Relaxed structures from a DFT study of an O vacancy near the interface of HfO2/SiO2 on Si(001) (model 2)

They can include metastable forms and reference structures, such as a clean host or a free molecule. Learned potentials proposed many of the starting structures, and made any amorphous part.

A periodic cell (H4Hf33O129Si122), relaxed in r2SCAN:
288
Lattice="10.8885 0 0 0 10.8885 0 -0.2638 -0.329 39.0348" pbc="T T T"
O 7.953 8.011 0.169
O 2.738 8.085 0.241
O 2.683 2.59 0.339
Si 9.028 9.197 0.537
Si 7.382 1.666 0.634
Si 1.649 6.906 0.575
Si 6.839 6.904 0.647
Si 1.6 1.433 0.732
Si 8.998 3.469 0.715
Si 3.844 9.203 0.724
Si 3.756 3.74 0.771
Si 10.78 8.042 1.718
Si 5.475 2.552 1.833
Si 10.789 2.545 1.945
Si 8.034 5.266 1.888
Si 2.624 5.331 2.05
Si 2.688 10.742 2.039
Si 8.101 10.779 2.025
Si 5.373 8.049 2.062
Si 9.466 6.66 3.187
Si 4.109 1.228 3.3
Si 6.704 3.941 3.306
Si 1.219 3.958 3.33
Si 1.224 9.354 3.251
Si 9.529 1.165 3.376
Si 4.028 6.647 3.387
Si 6.705 9.453 3.382
Si 2.673 2.592 4.624
Si 8.105 2.572 4.646
Si 8.118 8.023 4.617
Si 5.371 5.27 4.716
Si 10.767 5.33 4.664
Si 2.609 8.024 4.651
Si 10.848 10.693 4.718
Si 5.358 10.773 4.752
Si 1.334 1.209 6.01
Si 9.434 3.944 6.027
Si 1.27 6.662 6.025
Si 6.753 6.662 6.009
Si 3.967 9.379 6.04
Si 9.453 9.355 6.05
Si 6.751 1.241 6.055
Si 3.995 3.929 6.06
Si 5.386 2.587 7.415
Si 10.833 2.571 7.353
Si 2.63 5.309 7.395
Si 8.083 5.303 7.394
Si 5.359 8.007 7.367
Si 10.815 8.003 7.409
Si 2.641 10.744 7.415
Si 8.09 10.739 7.397
Si 4.025 1.208 8.748
Si 9.465 1.223 8.736
Si 1.278 3.934 8.744
Si 6.719 9.359 8.739
Si 6.737 3.961 8.784
Si 9.445 6.647 8.759
Si 3.998 6.665 8.765
Si 1.274 9.375 8.772
Si 2.667 2.582 10.081
Si 8.143 2.609 10.121
Si 5.358 5.311 10.138
Si 10.788 5.276 10.111
Si 2.644 8.031 10.148
Si 8.081 8.004 10.113
Si 5.368 10.72 10.095
Si 10.765 10.712 10.108
Si 1.272 1.206 11.37
Si 6.768 1.195 11.392
Si 4.018 3.92 11.485
Si 1.234 6.644 11.461
Si 6.735 6.662 11.505
Si 4.025 9.397 11.512
Si 9.403 9.357 11.512
Si 9.478 3.963 11.564
Si 2.592 -0.095 12.772
Si 0.024 2.539 12.815
Si 5.445 2.517 12.767
Si 2.606 5.292 12.795
Si 8.039 10.762 12.845
Si 8.052 5.314 12.934
Si 10.745 7.964 12.868
Si 5.424 8.057 12.88
Si 9.495 1.204 14.125
Si 3.972 1.275 14.104
Si 4.006 6.645 14.105
Si 1.263 9.381 14.106
Si 6.726 3.833 14.25
Si 1.372 3.872 14.239
Si 6.669 9.505 14.332
Si 9.348 6.711 14.372
Si 4.959 4.918 15.333
Si 3.388 3.138 15.444
Si 10.539 4.947 15.393
Si 2.808 8.188 15.382
Si 10.653 10.56 15.452
Si 8.375 2.676 15.553
Si 4.877 10.563 15.558
Si 8.282 8.485 15.71
O 9.423 3.875 15.919
O 3.874 9.314 15.918
O 9.532 9.493 16.033
H 0.416 0.31 16.628
O 0.448 5.353 16.734
O 2.087 7.487 16.662
H 5.263 5.268 16.751
O 5.048 0.419 17.009
O 8.043 1.905 16.953
O 3.787 2.73 17.015
O 7.559 8.338 17.193
Si 1.185 6.496 17.545
Si 4.64 1.702 17.93
O 0.011 7.371 18.224
Si 7.599 1.473 18.456
O 7.554 10.724 18.522
O 6.077 2.086 18.62
O 2.127 5.655 18.567
Si 7.574 9.111 18.628
O 3.885 7.458 19.119
O 3.583 1.504 19.173
O 8.896 8.629 19.439
O 4.18 9.983 19.443
O 6.33 8.533 19.528
O 8.641 2.044 19.563
Si 10.34 7.912 19.628
Si 3.064 6.206 19.746
Si 4.759 8.559 19.918
Si 3.63 0.347 20.272
O 4.169 5.179 20.283
O 0.575 8.784 20.326
O 10.464 3.817 20.595
O 9.954 6.604 20.579
Si 9.641 2.41 20.824
O 6.777 5.807 20.795
O 2.217 -0.107 20.978
O 10.721 1.16 21.012
O 2.016 6.583 20.955
Si 5.411 5.125 21.318
O 4.567 0.709 21.524
O 4.264 8.387 21.473
O 5.562 3.573 21.703
Hf 8.258 6.715 21.724
O 6.976 10.481 21.726
Hf 0.246 5.259 21.849
Hf 1.945 8.528 21.768
Si 1.002 0.559 21.946
O 8.77 2.462 22.202
O 9.114 8.649 22.24
Si 5.696 0.24 22.537
O 6.833 7.979 22.674
Si 7.718 9.38 22.674
O 0.662 10.035 22.723
O 9.196 5.458 22.841
O 5.077 5.775 22.828
O 1.65 1.604 22.947
O 0.564 7.382 23.012
O -0.001 3.736 23.093
O 2.041 5.043 23.16
O 6.101 1.509 23.476
Hf 5.404 3.527 23.642
O 2.923 8.216 23.571
Hf 4.926 7.729 23.655
O 5.411 10.007 23.711
Hf 9.118 3.344 23.944
O 8.183 10.102 24.048
Hf 1.625 3.21 24.15
Hf 10.35 8.89 24.073
O 3.683 2.781 24.33
O 7.198 4.001 24.293
Hf 1.95 6.581 24.505
O 8.938 7.756 25.033
Hf 6.702 0.373 25.236
O -0.121 2.427 25.233
O 3.815 6.537 25.198
O 8.271 1.869 25.286
O 6.146 7.501 25.32
O 0.641 5.241 25.383
O 0.086 10.275 25.445
O 0.647 7.845 25.658
O 5.21 4.335 25.881
O 9.094 4.494 25.943
O 5.839 1.92 26.169
O 2.059 3.356 26.168
Hf 9.96 6.353 26.159
Hf 9.81 0.842 26.301
Hf 3.916 2.675 26.441
Hf 7.171 3.588 26.409
O 5.719 10.004 26.448
Hf 7.462 8.545 26.522
O 8.22 10.468 26.544
Hf 5.151 6.252 26.775
Hf 0.234 3.717 27.051
O 3.308 0.877 27.208
Hf 1.215 9.443 27.182
O 3.089 8.703 27.288
O 6.839 5.219 27.547
O 8.93 7.529 27.54
O 9.733 2.334 27.7
O 0.058 0.056 27.901
O -0.158 5.563 27.897
O 6.199 7.742 27.89
Hf 4.509 10.05 28.142
O 7.25 2.782 28.313
O 3.801 6.094 28.259
O 3.852 3.369 28.351
O 1.119 2.693 28.545
O 0.731 8.049 28.523
O 6.461 10.047 29.071
Hf 2.838 1.711 29.161
O 2.344 10.189 29.183
Hf 9.911 7.106 29.336
Hf 2.708 7.601 29.257
O 4.642 0.806 29.382
Hf 6.622 1.237 29.539
Hf 10.481 1.361 29.457
Hf 7.158 4.475 29.535
O 8.611 0.671 29.574
O 4.395 8.559 29.673
O 8.88 5.401 29.753
Hf 4.098 4.658 30.018
O 5.896 5.981 30.009
Hf 6.339 8.072 29.957
O 8.482 8.346 30.16
O 5.658 3.148 30.267
O 1.433 1.217 30.524
O 2.678 5.941 30.525
O 2.918 3.142 30.848
O 10.482 10.41 30.806
O -0.171 6.403 31.029
O 10.462 2.802 31.069
O 1.827 8.177 31.066
Hf 1.62 10.15 31.178
Hf 8.495 10.267 31.232
O 7.835 3.792 31.388
O 7.083 1.106 31.465
Hf 9.697 4.672 31.581
O 6.658 9.285 31.66
Hf 1.375 2.665 32.044
O 3.409 10.316 31.989
O 4.921 4.719 32.135
Hf 6.147 2.822 32.306
Hf 1.547 6.494 32.269
O 0.818 4.539 32.497
O 5.293 7.48 32.521
O 1.192 0.664 32.929
O 4.854 1.415 32.907
Si 4.75 6.027 33.121
Si 5.917 8.921 33.085
Si 4.318 -0.076 33.222
O 8.823 10.304 33.203
O 9.026 5.312 33.306
O 3.184 6.239 33.386
O 0.531 7.572 33.585
O 6.531 3.324 34.162
O 7.098 8.647 34.19
Si 1.797 0.83 34.425
O 1.699 2.547 34.386
O 5.706 5.82 34.406
O 3.263 0.169 34.51
Si 8.428 9.548 34.578
Si 9.277 5.049 34.866
O 10.257 3.732 34.995
Si -0.038 7.603 35.081
Si 6.405 4.566 35.161
O 9.741 8.789 35.187
Si 0.883 3.517 35.511
O 10.053 6.274 35.545
O 0.88 0.334 35.653
O 1.662 4.888 35.745
O 7.902 4.889 35.691
O 7.899 10.47 35.817
O 1.273 7.548 36.087
O 5.45 4.327 36.44
Si 1.909 6.182 36.719
O 0.837 2.622 36.855
O 3.528 6.236 36.914
Si 0.319 1.088 36.989
O 9.605 1.074 37.061
Si 8.392 0.019 37.286
Si 4.668 5.235 37.516
O 7.178 0.739 38.108
O 1.146 5.889 38.138
O 9.004 9.666 38.157
O 0.904 0.425 38.334
H 9.106 3.508 38.358
O 3.933 4.151 38.442
O 5.755 6.094 38.357
H 4.206 9.471 38.551

A periodic cell (H4Hf33O129Si122, charge +2), relaxed in r2SCAN:
288
Lattice="10.8885 0 0 0 10.8885 0 -0.2638 -0.329 39.0348" pbc="T T T"
O 2.684 8.081 0.207
O 7.868 8.058 0.182
O 2.549 2.69 0.364
Si 7.213 1.658 0.638
Si 1.575 6.934 0.608
Si 8.94 9.245 0.56
Si 8.837 3.482 0.73
Si 6.746 6.974 0.698
Si 3.75 9.239 0.716
Si 1.423 1.578 0.759
Si 3.647 3.779 0.889
Si 10.694 8.075 1.726
Si 5.361 2.561 1.89
Si 7.915 5.298 1.908
Si 10.643 2.632 2.013
Si 2.541 10.794 1.969
Si 8.005 10.818 2.045
Si 2.519 5.383 2.124
Si 5.271 8.114 2.094
Si 9.373 6.688 3.195
Si 1.137 9.397 3.248
Si 3.971 1.233 3.302
Si 6.606 3.967 3.336
Si 9.421 1.202 3.41
Si 1.105 4.014 3.39
Si 3.947 6.699 3.425
Si 6.618 9.494 3.411
Si 2.573 2.621 4.643
Si 8.034 8.053 4.63
Si 8.01 2.608 4.678
Si 5.284 5.305 4.741
Si 10.665 5.385 4.708
Si 2.525 8.078 4.666
Si 10.762 10.725 4.726
Si 5.254 10.807 4.764
Si 1.25 1.231 6.028
Si 1.195 6.709 6.043
Si 6.681 6.687 6.027
Si 6.658 1.27 6.069
Si 3.912 3.954 6.072
Si 9.351 3.972 6.055
Si 3.891 9.407 6.063
Si 9.377 9.381 6.06
Si 5.311 2.62 7.43
Si 10.76 2.598 7.369
Si 2.556 5.34 7.404
Si 8.011 5.332 7.416
Si 5.291 8.033 7.381
Si 10.75 8.043 7.425
Si 2.571 10.773 7.431
Si 8.014 10.768 7.401
Si 9.4 1.242 8.745
Si 6.662 9.379 8.746
Si 3.964 1.231 8.757
Si 1.219 3.954 8.754
Si 6.674 3.981 8.8
Si 3.939 6.684 8.775
Si 9.396 6.668 8.763
Si 1.216 9.402 8.792
Si 2.615 2.603 10.088
Si 8.091 2.63 10.133
Si 5.302 5.331 10.148
Si 10.737 5.297 10.118
Si 8.043 8.026 10.108
Si 5.317 10.745 10.097
Si 10.713 10.742 10.123
Si 2.595 8.052 10.158
Si 1.232 1.229 11.386
Si 6.725 1.208 11.399
Si 3.972 3.929 11.491
Si 1.195 6.654 11.466
Si 6.714 6.67 11.488
Si 3.986 9.418 11.513
Si 9.367 9.369 11.515
Si 9.44 3.976 11.572
Si 2.554 -0.08 12.783
Si 5.408 2.532 12.772
Si 0 2.57 12.834
Si 2.568 5.299 12.799
Si 5.423 8.077 12.841
Si 8.013 10.775 12.843
Si 8.016 5.321 12.936
Si 10.716 7.977 12.868
Si 4.027 6.647 14.038
Si 9.482 1.204 14.119
Si 3.947 1.283 14.113
Si 1.24 9.379 14.118
Si 6.702 3.833 14.259
Si 1.355 3.892 14.281
Si 6.66 9.5 14.322
Si 9.331 6.705 14.363
Si 4.942 4.94 15.329
Si 2.848 8.177 15.307
Si 10.504 4.951 15.426
Si 8.36 2.664 15.544
Si 3.39 3.146 15.463
Si 4.878 10.556 15.532
Si 10.633 10.563 15.459
Si 8.282 8.47 15.686
O 9.392 3.869 15.94
O 3.869 9.315 15.909
O 9.502 9.504 16.048
H 0.383 0.316 16.643
O 2.233 7.329 16.557
H 5.236 5.319 16.743
O 0.332 5.385 16.816
O 5.095 0.391 16.998
O 8.059 1.864 16.95
O 3.835 2.726 17.034
O 7.6 8.281 17.206
Si 1.249 6.488 17.479
Si 4.684 1.671 17.91
O 0.21 7.573 18.105
Si 7.632 1.42 18.439
O 2.145 5.634 18.543
O 6.115 2.019 18.646
Si 7.647 9.06 18.616
O 7.643 10.664 18.551
O 4.053 7.324 19.106
O 3.635 1.429 19.162
O 4.253 9.884 19.433
Si 10.494 7.909 19.534
O 8.933 8.471 19.489
O 8.673 1.975 19.567
O 6.449 8.487 19.597
Si 3.142 6.112 19.697
Si 4.858 8.47 19.899
Si 3.734 0.276 20.246
O 4.172 5.016 20.269
O 10.147 6.527 20.36
O 0.63 8.795 20.356
O 6.754 5.775 20.642
O 10.541 3.627 20.68
Si 9.714 2.217 20.797
O -0.099 0.958 20.888
O 2.137 6.575 20.91
O 2.342 10.703 20.999
Si 5.467 5.019 21.239
Hf 8.276 6.843 21.288
O 4.68 0.648 21.496
O 4.348 8.317 21.458
O 5.72 3.495 21.694
Hf 2.082 8.461 21.695
Hf 0.17 5.203 21.784
Si 1.066 0.46 21.881
O 7.087 10.495 21.9
O 8.919 2.165 22.231
O 9.165 8.711 22.275
O 9.147 5.633 22.467
O 6.87 7.898 22.545
Si 5.72 0.191 22.6
O 0.791 9.966 22.739
O 1.573 1.623 22.849
O 5.137 5.668 22.775
Si 7.72 9.28 22.767
O 0.665 7.264 22.946
O 2.055 4.91 23.048
O -0.153 3.901 23.31
O 2.997 8.098 23.53
O 6.053 1.439 23.6
Hf 5.473 3.541 23.625
Hf 5 7.652 23.567
O 5.37 9.918 23.723
Hf 10.485 8.703 23.916
Hf 9.116 3.002 23.98
Hf 1.601 3.156 24.113
O 3.715 2.867 24.314
O 7.303 3.83 24.349
O 7.98 9.759 24.306
Hf 2.087 6.42 24.394
O 9.11 7.493 24.86
O -0.142 2.196 25.217
O 3.922 6.445 25.173
O 6.255 7.408 25.226
Hf 6.633 0.252 25.339
O 8.267 1.644 25.396
O 0.878 5.056 25.398
O 0.02 10.069 25.418
O 0.794 7.665 25.591
O 5.336 4.272 25.881
O 9.209 4.266 25.989
Hf 10.105 6.11 26
O 2.023 3.025 26.145
O 5.871 1.836 26.317
Hf 7.749 8.397 26.266
Hf 9.832 0.638 26.366
Hf 3.961 2.656 26.42
Hf 7.241 3.424 26.487
O 5.701 9.919 26.553
Hf 5.335 6.198 26.691
O 8.241 10.32 26.702
Hf 0.275 3.508 27.035
Hf 1.173 9.21 27.009
O 3.397 0.894 27.283
O 9.181 7.355 27.326
O 3.08 8.87 27.368
O 6.937 5.092 27.589
O 9.81 2.101 27.782
O -0.022 5.4 27.817
O 6.558 7.65 27.767
O 0.169 -0.154 27.954
O 3.979 6.157 28.195
Hf 4.6 10.155 28.232
O 3.889 3.437 28.287
O 7.415 2.698 28.454
O 0.904 7.927 28.514
O 1.163 2.565 28.58
Hf 10.111 6.915 29.149
Hf 2.949 1.754 29.191
Hf 2.882 7.613 29.201
O 4.836 0.973 29.338
O 6.593 10.073 29.373
Hf 10.647 1.249 29.517
O 2.761 10.396 29.487
Hf 7.258 4.444 29.567
O 4.627 8.501 29.581
O 9.098 5.186 29.748
Hf 6.626 8.04 29.734
O 8.815 8.387 29.674
Hf 6.745 1.228 29.802
Hf 4.184 4.747 29.921
O 6.044 6.008 29.996
O 8.773 0.671 30.075
O 5.73 3.266 30.285
O 2.692 5.979 30.422
O 1.543 1.26 30.663
O 2.907 3.312 30.677
O -0.047 10.228 30.903
O 2.03 8.26 31.023
O 10.574 2.912 31.082
O 10.653 6.536 31.075
Hf 8.941 9.884 31.198
Hf 1.995 10.189 31.282
O 7.842 3.952 31.619
Hf 9.737 4.726 31.625
O 6.68 1.232 31.747
O 7.588 8.273 31.709
Hf 1.532 2.87 32.004
O 4.777 4.719 32.101
Hf 1.571 6.654 32.211
Hf 6.042 2.977 32.393
O 0.876 4.708 32.452
O 3.677 10.272 32.498
O 4.129 2.074 32.785
O 5.911 6.94 32.895
O 1.696 0.853 33.082
Si 7.419 7.402 33.056
Si 4.699 5.912 33.209
O 8.561 6.114 33.197
O 3.271 6.6 33.2
O 8.887 10.239 33.173
Si 3.566 0.709 33.343
O 0.561 7.629 33.616
O 6.495 3.186 34.32
O 1.303 2.841 34.362
O 7.736 8.241 34.377
O 9.957 4.284 34.505
O 5.066 5.332 34.648
Si 8.648 9.584 34.645
Si 1.635 1.245 34.708
Si 8.967 5.587 34.76
O 3.194 0.818 34.943
Si 0.071 7.807 35.144
Si 6.207 4.409 35.322
O 10.105 9.177 35.263
Si 0.437 3.888 35.356
O 7.617 5.229 35.513
O 9.863 6.645 35.535
O 0.578 0.667 35.711
O 1.389 5.114 35.658
O 7.821 10.394 35.779
O 1.329 7.646 36.159
O 0.14 3.013 36.671
O 5.558 4.176 36.763
Si 1.876 6.228 36.776
O 3.488 6.102 36.869
O 9.212 1.211 37.033
Si -0.109 1.432 37.014
Si 8.154 0.005 37.301
Si 4.632 5.208 37.637
O 6.908 0.657 38.115
O 1.083 5.905 38.152
O 8.888 9.72 38.156
O 0.598 0.825 38.298
H 8.979 3.547 38.388
O 5.651 6.195 38.39
H 4.13 9.483 38.538
O 3.828 4.214 38.573

A periodic cell (H4Hf33O129Si122, charge +2), relaxed in r2SCAN:
288
Lattice="10.8885 0 0 0 10.8885 0 -0.2638 -0.329 39.0348" pbc="T T T"
O 7.954 8.019 0.189
O 2.738 8.1 0.252
O 2.688 2.598 0.358
Si 1.656 6.913 0.536
Si 9.028 9.21 0.506
Si 7.392 1.679 0.594
Si 6.832 6.909 0.618
Si 1.601 1.435 0.702
Si 9.008 3.489 0.675
Si 3.758 3.756 0.749
Si 3.85 9.22 0.691
Si 10.785 8.052 1.717
Si 5.485 2.556 1.83
Si 10.787 2.562 1.93
Si 8.038 5.272 1.876
Si 2.623 5.347 2.048
Si 2.695 10.749 2.031
Si 8.103 10.797 2.018
Si 5.371 8.064 2.052
Si 9.467 6.669 3.165
Si 1.226 9.368 3.234
Si 4.112 1.237 3.28
Si 1.222 3.968 3.308
Si 6.708 3.954 3.291
Si 9.528 1.184 3.358
Si 4.026 6.664 3.371
Si 6.71 9.461 3.357
Si 2.675 2.601 4.623
Si 8.122 8.029 4.616
Si 8.105 2.588 4.65
Si 5.373 5.282 4.71
Si 10.768 5.342 4.659
Si 2.608 8.041 4.654
Si 10.848 10.707 4.711
Si 5.365 10.785 4.747
Si 1.331 1.221 6
Si 6.752 1.253 6.046
Si 3.997 3.944 6.046
Si 9.437 3.96 6.018
Si 1.267 6.675 6.015
Si 6.751 6.675 6
Si 3.972 9.395 6.028
Si 9.454 9.368 6.036
Si 5.384 2.601 7.419
Si 10.833 2.585 7.359
Si 2.631 5.321 7.398
Si 8.085 5.318 7.398
Si 5.36 8.021 7.372
Si 10.811 8.017 7.414
Si 2.642 10.758 7.416
Si 8.093 10.751 7.401
Si 4.023 1.222 8.743
Si 9.464 1.238 8.732
Si 1.277 3.95 8.74
Si 6.721 9.374 8.735
Si 6.739 3.974 8.777
Si 3.998 6.679 8.76
Si 9.442 6.662 8.76
Si 1.277 9.386 8.765
Si 2.667 2.598 10.091
Si 8.14 2.619 10.132
Si 5.362 5.327 10.144
Si 10.789 5.291 10.123
Si 8.076 8.02 10.129
Si 5.369 10.736 10.104
Si 10.769 10.727 10.116
Si 2.642 8.041 10.156
Si 1.273 1.223 11.371
Si 6.763 1.211 11.398
Si 4.02 3.939 11.482
Si 1.232 6.661 11.467
Si 6.729 6.676 11.512
Si 4.023 9.41 11.509
Si 9.404 9.378 11.513
Si 9.473 3.977 11.564
Si 2.592 -0.08 12.79
Si 0.02 2.548 12.832
Si 5.444 2.54 12.786
Si 2.608 5.307 12.807
Si 8.037 -0.109 12.863
Si 10.743 7.982 12.883
Si 5.413 8.071 12.902
Si 8.052 5.331 12.951
Si 9.494 1.216 14.138
Si 3.973 1.29 14.107
Si 3.998 6.657 14.125
Si 1.26 9.402 14.112
Si 1.387 3.87 14.235
Si 6.728 3.854 14.263
Si 6.666 9.517 14.334
Si 9.347 6.728 14.376
Si 4.97 4.943 15.363
Si 10.55 4.956 15.405
Si 2.79 8.2 15.417
Si 3.405 3.154 15.478
Si 10.657 10.577 15.479
Si 8.373 2.685 15.586
Si 4.872 10.578 15.588
Si 8.278 8.499 15.744
O 9.429 3.887 15.906
O 3.87 9.326 15.905
O 9.533 9.504 16.02
H 0.419 0.326 16.653
O 0.498 5.356 16.705
O 2.044 7.526 16.678
H 5.282 5.302 16.773
O 5.033 0.448 17.011
O 8.034 1.912 16.962
O 3.793 2.745 17.029
O 7.541 8.353 17.194
Si 1.181 6.497 17.58
Si 4.636 1.716 17.973
O -0.03 7.318 18.238
Si 7.599 1.476 18.486
O 7.53 10.73 18.502
O 6.079 2.102 18.625
O 2.158 5.655 18.55
Si 7.565 9.119 18.654
O 3.87 7.48 19.1
O 3.57 1.514 19.188
O 8.911 8.659 19.409
O 4.195 10.007 19.425
O 6.318 8.53 19.521
O 8.653 2.041 19.563
Si 10.323 7.896 19.654
Si 3.079 6.215 19.752
Si 4.744 8.573 19.915
Si 3.62 0.344 20.287
O 4.205 5.202 20.26
O 0.585 8.763 20.304
O 10.455 3.83 20.58
O 9.921 6.601 20.603
Si 9.648 2.423 20.842
O 6.802 5.794 20.816
O 2.017 6.57 20.944
O 2.206 -0.116 20.966
O 10.724 1.17 21.02
Si 5.423 5.128 21.329
O 4.562 0.707 21.529
O 4.241 8.4 21.459
O 5.547 3.573 21.703
O 6.962 10.463 21.712
Hf 8.257 6.685 21.798
Hf 1.936 8.517 21.78
Hf 0.253 5.245 21.874
Si 1 0.551 21.953
O 8.754 2.472 22.198
O 9.105 8.633 22.223
Si 5.693 0.226 22.54
O 6.827 7.973 22.688
Si 7.717 9.373 22.667
O 0.651 10.02 22.709
O 5.078 5.786 22.826
O 9.23 5.433 22.896
O 1.67 1.573 22.958
O 0.561 7.37 23.006
O 0.015 3.679 23.061
O 2.035 5.034 23.158
O 6.11 1.495 23.469
Hf 5.412 3.501 23.646
O 2.92 8.204 23.572
Hf 4.925 7.722 23.676
O 5.41 9.995 23.712
Hf 9.133 3.336 23.953
O 8.198 10.105 24.028
Hf 1.634 3.193 24.15
Hf 10.343 8.886 24.08
O 3.686 2.765 24.328
O 7.205 3.989 24.288
Hf 1.946 6.572 24.513
O 8.929 7.746 25.023
Hf 6.712 0.363 25.236
O -0.113 2.418 25.232
O 3.81 6.528 25.202
O 8.277 1.859 25.284
O 6.144 7.486 25.328
O 0.628 5.225 25.366
O 0.093 10.265 25.441
O 0.639 7.832 25.653
O 5.212 4.324 25.873
O 9.091 4.478 25.945
O 5.841 1.911 26.155
O 2.065 3.357 26.166
Hf 9.952 6.339 26.151
Hf 9.816 0.831 26.299
Hf 3.918 2.663 26.439
Hf 7.172 3.578 26.409
O 5.726 9.994 26.449
Hf 7.457 8.533 26.531
O 8.228 10.451 26.532
Hf 5.146 6.235 26.78
Hf 0.237 3.708 27.049
O 3.311 0.867 27.209
Hf 1.219 9.43 27.187
O 3.094 8.685 27.286
O 8.926 7.511 27.537
O 6.834 5.205 27.551
O 9.734 2.324 27.697
O 0.059 0.044 27.899
O -0.157 5.555 27.887
O 6.19 7.729 27.891
Hf 4.512 10.032 28.14
O 7.245 2.768 28.312
O 3.86 3.358 28.35
O 3.8 6.079 28.267
O 1.122 2.684 28.54
O 0.732 8.032 28.522
O 6.469 10.032 29.072
Hf 2.843 1.704 29.155
O 2.338 10.156 29.177
Hf 9.915 7.085 29.328
Hf 2.71 7.591 29.26
O 4.638 0.784 29.386
Hf 10.481 1.352 29.449
Hf 6.617 1.222 29.537
Hf 7.159 4.459 29.536
O 8.61 0.662 29.573
O 8.886 5.376 29.75
O 4.397 8.548 29.679
Hf 4.101 4.65 30.018
O 5.899 5.966 30.017
Hf 6.341 8.053 29.952
O 8.485 8.329 30.153
O 5.657 3.135 30.273
O 1.434 1.203 30.514
O 2.684 5.931 30.538
O 2.917 3.133 30.843
O 10.481 10.397 30.801
O -0.173 6.384 31.031
O 10.465 2.798 31.058
O 1.823 8.161 31.071
Hf 1.616 10.134 31.164
Hf 8.495 10.243 31.207
O 7.832 3.782 31.398
O 7.072 1.087 31.465
Hf 9.694 4.657 31.58
O 6.659 9.255 31.664
Hf 1.375 2.655 32.028
O 3.398 10.31 31.991
O 4.917 4.705 32.148
Hf 6.147 2.802 32.303
Hf 1.545 6.475 32.263
O 0.812 4.521 32.512
O 5.273 7.466 32.548
O 1.182 0.66 32.924
O 4.847 1.407 32.925
Si 4.733 6.009 33.133
Si 5.905 8.907 33.084
Si 4.314 -0.088 33.221
O 8.832 10.281 33.188
O 9.027 5.3 33.317
O 3.167 6.212 33.411
O 0.52 7.561 33.583
O 6.545 3.301 34.168
O 7.084 8.643 34.203
Si 1.796 0.816 34.411
O 1.706 2.531 34.396
O 5.686 5.799 34.428
O 3.254 0.147 34.518
Si 8.424 9.532 34.552
Si 9.278 5.039 34.871
O 10.254 3.719 35.023
Si 6.415 4.548 35.15
Si -0.052 7.593 35.069
O 9.723 8.775 35.201
Si 0.889 3.503 35.499
O 0.866 0.326 35.647
O 10.062 6.258 35.563
O 1.676 4.872 35.745
O 7.903 4.883 35.706
O 7.909 10.484 35.793
O 1.265 7.551 36.086
O 5.468 4.306 36.453
Si 1.909 6.182 36.678
O 0.851 2.62 36.864
O 3.526 6.244 36.912
Si 0.323 1.092 36.967
O 9.608 1.09 37.093
Si 8.396 0.029 37.247
Si 4.672 5.239 37.478
O 7.176 0.734 38.095
O 1.158 5.888 38.125
O 8.996 9.676 38.146
O 0.907 0.422 38.327
H 9.125 3.547 38.329
O 5.746 6.108 38.345
O 3.941 4.174 38.446
H 4.211 9.485 38.519
